Q: What does r²SCAN+rVV10 give for atomic F adsorbed on a free monolayer of h-BN (surface coverage 0.74 /nm²) (remark: the gap nearly closes, so it's sensitive to the cell and method)?
A: The min. d(F–B), adsorbate F to surface B is 1.42 Å.